DFT results

Formula, Symmetry, System, Functional, Result
hexagonal HfB2, -, "substitutional Ni on the Hf site (Ni_{Hf}), 1 out of 8", DFT-LDA, mean density of states in a window of roughly ±0.4 eV centred on EF 0.202 states/eV per atom
tetragonal LaIrGe2Si, "I4mm, #107", "(100) slab, 4.4 Å slab", DFT (r2SCAN), surface energy σ 1.17 J m⁻²
tetragonal TaCo6Al, "P4/mmm, #123", -, DFT (PBEsol), mean atomic volume 11.3 Å³ per atom
tetragonal Hf3Nb2C3N2, "I4/mmm, #139", "(001) slab, 11.3 Å slab", DFT (PBEsol), workfunction 3.65 eV